Calculated properties

Crystal  Space group  Case  experiment  Functional  Remark  Result
Na<sub>5</sub>CuO<sub>2</sub>Te  #123  tellurium-site iodine (I<sub>Te</sub>), 1 in every 4 substituted  -  DFT (r2SCAN)  -  substitution energy 0.55 eV
A15 Mo<sub>3</sub>Ir  -  iridium-site platinum (Pt<sub>Ir</sub>), 1 in every 8 substituted  -  DFT (r2SCAN)  -  average DOS within approximately ±0.4 eV of the Fermi level 1.047 states/eV per atom
Nb<sub>4</sub>Ru<sub>5</sub>Zn  #123  neutral niobium on the ruthenium site (Nb<sub>Ru</sub>) (next to 8 Nb and 6 Ru), vs. pure elements, 40 atoms/cell  -  vdW-DF-cx  doubtful: it includes the strain energy of another functional's geometry  defect formation enthalpy ΔH<sub>f</sub> -0.43 eV
HfO2  C2/m  (110) surface, 8.9 Å film  bulk HfO2 (phase not stated): band gap = 5.8 eV  hybrid DFT (HSE06)  -  computed electronic band gap 6.20 eV
Fe<sub>6</sub>Co<sub>2</sub>PdNi<sub>3</sub>  #10  neutral nickel on the iron site (Ni<sub>Fe</sub>) (next to 3 Co, 4 Fe, 3 Ni and 2 Pd), cell size N<sub>atoms</sub> = 24  -  DFT (PBEsol)  doubtful  degree of spin polarisation around E<sub>F</sub> -36.79 %
Ti<sub>2</sub>VMo<sub>5</sub>N<sub>4</sub>  #25  neutral vacancy on the molybdenum sublattice (v<sub>Mo</sub>) (site 1 of 5), cell size N<sub>atoms</sub> = 24  -  DFT (PBEsol)  -  average DOS within approximately ±0.4 eV of the Fermi level 0.619 states/eV per atom
titanium disulphide  #141  titanium-site iron (Fe<sub>Ti</sub>), 1 in every 8 substituted  -  PBEsol+SOC  doubtful: the moment doesn't fit the electron count, so bands are partly filled on this k-mesh  cell spin magnetic moment 1.887 μB; largest atomic spin magnetic moment 1.565 μB; largest single-atom μ<sub>orb</sub> (magnitude) 0.066 μB
Ga<sub>3</sub>AlP<sub>2</sub>As<sub>2</sub>  #42  phosphorus-site tin (Sn<sub>P</sub>), 1 in every 8 substituted  -  DFT (r2SCAN)  -  unit cell dimension a 7.941 Å; unit cell dimension b 7.892 Å; c-axis lattice parameter 11.25 Å; avg. dopant–NN distance (4 neighbors) 2.581 Å; atomic volume change ΔΩ/Ω<sub>0</sub> 2.402 %
Sn<sub>3</sub>PbSi<sub>2</sub>  #119  -  -  DFT (r2SCAN)  -  V/N 30.6 Å3/atom
Ta4VC5  I4/mmm  P substituting for C (next to 6 Ta), 1 in 25  -  GAM  doubtful: the cells may differ in a second way, such as a distortion that only some of them made, so their differences needn't come from the stated change  average DOS within approximately ±0.4 eV of the Fermi level 0.411 states/eV per atom
KHSe<sub>3</sub>  #2  (001) surface, 6.3-Å-thick slab  -  HSEsol  -  conduction band minimum below the vacuum level 3.39 eV
Ga<sub>5</sub>AlPSb<sub>5</sub>  #1  neutral aluminum on the antimony site (Al<sub>Sb</sub>) (site 3 of 5), vs. pure elements, 24 atoms/cell  -  DFT (r2SCAN)  -  defect formation enthalpy ΔH<sub>f</sub> 1.83 eV
Fe2Co2Ge  R-3m  (0001) surface, 4.1 Å film  -  hybrid DFT (HSE06)  -  E<sub>vac</sub> − E<sub>F</sub> 3.74 eV
low-pressure magnesium boronitride  -  magnesium-site selenium (Se<sub>Mg</sub>) (3-fold site), 1 in every 24 substituted  -  GW (G0W0@PBEsol)  -  computed widest band gap in the vicinity of the Fermi level 1.358 eV; computed occupied-unoccupied gap 1.358 eV
In<sub>4</sub>Ga<sub>3</sub>AlSb<sub>8</sub>  #8  neutral indium on the gallium site (In<sub>Ga</sub>) (site 2 of 3), vs. pure elements, 32 atoms/cell  -  SevenNet-0 (machine-learned potential)  -  defect formation enthalpy ΔH<sub>f</sub> 0.05 eV
VPt<sub>9</sub>Pd<sub>2</sub>  #123  vanadium-site chromium (Cr<sub>V</sub>), 1 in every 4 substituted  -  DFT (r2SCAN)  doubtful: the cells may be in different spin or electronic states, so their differences needn't come from the stated change  avg. dopant–NN distance (12 neighbors) 2.748 Å; atomic volume change ΔΩ/Ω<sub>0</sub> 0.221 %
CdZn<sub>4</sub>S<sub>5</sub>  #44  -  -  DFT (r2SCAN)  -  effective mass of electrons 0.19 m0
wurtzite magnesium telluride  #186  magnesium-site phosphorus (P<sub>Mg</sub>), 1 in every 24 substituted  -  WC  -  cell spin magnetic moment 1 μB; largest atomic spin magnetic moment 0.551 μB
Al<sub>3</sub>C  #166  aluminum-site germanium (Ge<sub>Al</sub>) (12-fold site), 1 in every 21 substituted  -  DFT (r2SCAN)  -  average DOS within approximately ±0.4 eV of the Fermi level 0.209 states/eV per atom
AuSb  #62  antimony-site bismuth (Bi<sub>Sb</sub>), 1 in every 16 substituted  -  BEEF-vdW  -  average DOS within approximately ±0.4 eV of the Fermi level 0.376 states/eV per atom
gamma′-Ni3Al  Pm-3m  Nb substituting for Al, 1 in 8  -  hybrid DFT (HSE06)  -  average DOS within approximately ±0.4 eV of the Fermi level 0.222 states/eV per atom; degree of spin polarisation around E<sub>F</sub> -23.55 %; largest atomic spin magnetic moment 0.323 μB
orthorhombic CsPbCl3  Pnma  neutral Kr interstitial, 40-atom cell  -  MVS  -  computed widest band gap in the vicinity of the Fermi level 2.934 eV; computed occupied-unoccupied gap 2.934 eV
TaV<sub>2</sub> Laves phase  #227  tantalum-site magnesium (Mg<sub>Ta</sub>), 1 in every 8 substituted  -  TM  -  substitution energy 2.22 eV
Cs<sub>2</sub>OsO<sub>2</sub>Cl<sub>4</sub>  #139  -  -  DFT (PBEsol)  -  E<sub>f</sub> -1.39 eV atom⁻¹